| crystal | space group | system | functional | calculated widest gap near the Fermi level [eV] | calculated gap between filled and empty levels [eV] |
|---|---|---|---|---|---|
| KAgCdSe2 | P-1, no. 2 | Cu_Ag center (site 2 of 2), site fraction 1/6 | r2SCAN | 2.005 | 2.005 |
| Na2CdSiSe4 | I-42m, no. 121 | Cu_i^{0} center, 32-atom supercell | r2SCAN+D4 | 1.778 | 0.000 |